At the r2SCAN meta-GGA level, SrZn3Sn3 [R-3m] shows a Vzz at the Sr nucleus of -2.57 ×10²¹ V/m², an asymmetry parameter η of the Sr EFG tensor of 0.00, a magnitude of e²qQ/h at the Sr site of 19.0 MHz, a Sr NQR frequency ν_NQR (highest line) of 3.16 MHz, a Vzz at the Zn nucleus of -2.48 ×10²¹ V/m² and an asymmetry parameter η of the Zn EFG tensor of 0.34.
At the r2SCAN meta-GGA level, FrNbF6 [P42/mcm] shows a Vzz at the Fr nucleus of 5.78 ×10²¹ V/m², an asymmetry parameter η of the Fr EFG tensor of 0.00, a Vzz at the Nb nucleus of 1.38 ×10²¹ V/m², an asymmetry parameter η of the Nb EFG tensor of 0.37, a magnitude of e²qQ/h at the Nb site of 10.7 MHz and a Nb NQR frequency ν_NQR (highest line) of 1.76 MHz.